Calculated properties

When F on O's site next to Zr on La's site in hexagonal La2O3 [P-3m1] (in its lowest form at each charge) is calculated with hybrid DFT (HSE06) (remark: the supercell may bias an open shell's anisotropy; it may have changed its form; not checked against measurements), the transition level above the valence band top at -2% biaxial strain in the (001) plane (+1/0) is 4.739 eV.